First-principles data

We ran optB88-vdW on HfTaTe4 in P2/m and found that its average DOS within approximately ±0.2 eV of the Fermi level is 0.500 states/eV per atom.
We ran PW91 on LuScSbBi in R3m, No. 160 and found that its average DOS within approximately ±0.2 eV of the Fermi level is 0.175 states/eV per atom and its average Fermi velocity is 6.593 10⁵ m/s.
When ZnSnSb2 (zinc tin antimonide) in P-4m2, No. 115 is calculated with AM05, the average DOS within approximately ±0.2 eV of the Fermi level is 0.299 states/eV per atom and the average Fermi velocity is 6.132 10⁵ m/s.
We ran DFT-PBE on a (010) thin film of LiBC5 (film thickness ca. 12 Å, Miller–Bravais indices {10-10} in the hexagonal parent, Si substitution at the outermost C positions) and found that its average DOS within approximately ±0.2 eV of the Fermi level is 0.045 states/eV per atom.
We ran DFT-PBE on the MnP-type vanadium arsenide (100) surface (11.7 Å thin film) and found that its average DOS within approximately ±0.2 eV of the Fermi level is 0.825 states/eV per atom.
When the bcc iron (111) surface in Im-3m, No. 229 (9.8 Å thin film) is calculated with PW91, the average DOS within approximately ±0.2 eV of the Fermi level is 1.069 states/eV per atom, the spin polarization ratio near the Fermi energy is -26.48 % and the largest single-site spin moment (m_max) is 3.101 μ_B.
When the CuZnSTe (11-20) surface in R3m, No. 160 (5.7 Å thin film) is calculated with DFT-r2SCAN, the average DOS within approximately ±0.2 eV of the Fermi level is 0.569 states/eV per atom.
When the (010) surface of VGeSn in Fdd2 (4.5 Å film) is calculated with DFT-PBE, the average DOS within approximately ±0.2 eV of the Fermi level is 0.780 states/eV per atom and the largest single-site spin moment (m_max) is 0.003 μ_B.
When the ordered Hf0.5Zr0.5 (11-20) surface in P-6m2, No. 187 (8.0 Å thin film) is calculated with DFT-PBEsol (remark: doubtful), the average DOS within approximately ±0.2 eV of the Fermi level is 0.966 states/eV per atom.
When a (110) thin film of CuAl (~10 Å thick, outermost Al replaced by Bi) is calculated with PBE+D3, the average DOS within approximately ±0.2 eV of the Fermi level is 0.417 states/eV per atom.
We ran PBE+D3(BJ) on a sheet of InVSe4 in Pmn21 (1 layer) and found that its average DOS within approximately ±0.2 eV of the Fermi level is 0.402 states/eV per atom.
We ran r2SCAN+D3(BJ) on Cu (copper) and found that its average DOS within approximately ±0.2 eV of the Fermi level is 0.281 states/eV per atom and its average Fermi velocity is 11.56 10⁵ m/s.
When the C14 TaCr2 (10-10) surface (4.2 Å thin film) is calculated with DFT-r2SCAN (remark: doubtful), the average DOS within approximately ±0.2 eV of the Fermi level is 1.448 states/eV per atom.
When the (010) surface of AuAg in Pmmn (12.1 Å film) is calculated with rSCAN, the average DOS within approximately ±0.2 eV of the Fermi level is 0.301 states/eV per atom.
When the Sm2O2Te (101) surface in I4/mmm, No. 139 (7.5 Å thin film) is calculated with DFT-PBEsol, the average DOS within approximately ±0.2 eV of the Fermi level is 2.811 states/eV per atom, the spin polarization ratio near the Fermi energy is 96.40 % and the largest single-site spin moment (m_max) is 5.147 μ_B.
When the (100) surface of RuO2 in P42/mnm (8.9 Å film) is calculated with DFT-PBEsol, the average DOS within approximately ±0.2 eV of the Fermi level is 0.545 states/eV per atom.
When HfTa2C3 in P-3m1, No. 164 is calculated with DFT-PBEsol, the average DOS within approximately ±0.2 eV of the Fermi level is 0.275 states/eV per atom, the GH is 226.0 GPa, the aggregate Young's modulus Y (VRH) is 547.1 GPa, the elastic modulus C11 is 602.8 GPa, the elastic modulus C12 is 147.2 GPa and the elastic modulus C13 is 192.1 GPa.
When the L12 Pt3Mn (111) surface in Pm-3m, No. 221 (6.8 Å thin film) is calculated with WC, the average DOS within approximately ±0.2 eV of the Fermi level is 1.106 states/eV per atom, the spin polarization ratio near the Fermi energy is -3.18 % and the largest single-site spin moment (m_max) is 4.056 μ_B.
We ran DFT (LDA) on ordered TiSi0.5Ge0.5 in C2/m, No. 12 and found that its average DOS within approximately ±0.2 eV of the Fermi level is 0.523 states/eV per atom.
We ran r2SCAN+rVV10 on LiOsO3 (lithium osmate) in R-3c, No. 167 and found that its average DOS within approximately ±0.2 eV of the Fermi level is 0.516 states/eV per atom.
We ran DFT-r2SCAN on the (110) surface of Cd (cadmium) in I4/mmm, No. 139 (13.6 Å thin film) and found that its average DOS within approximately ±0.2 eV of the Fermi level is 0.294 states/eV per atom.
When TaWGeSi3 in Amm2, No. 38 is calculated with DFT-PBE, the average DOS within approximately ±0.2 eV of the Fermi level is 0.235 states/eV per atom.
When C16 Al2Cu is calculated with DFT-PBEsol, the average DOS within approximately ±0.2 eV of the Fermi level is 0.340 states/eV per atom.
We ran DFT-PBE on ZrCoH3 (zirconium cobalt hydride) in Cmcm, No. 63 and found that its average DOS within approximately ±0.2 eV of the Fermi level is 0.368 states/eV per atom, its spin polarization ratio near the Fermi energy is 1.39 % and its largest single-site spin moment (m_max) is 0.660 μ_B.